{"formula": "layer of F adatoms on Mo(110)", "case": "F at a coverage of 10.7 × 10¹⁸ atoms m⁻²", "xc": "BEEF-vdW on rescaled rev-vdW-DF2 geometries", "remark": "the same calculation in rev-vdW-DF2 missed its lab check on pure metals", "mean adsorption energy per F atom (F taken from gaseous HF minus ½ H2, negative if exothermic) [eV]": -1.24}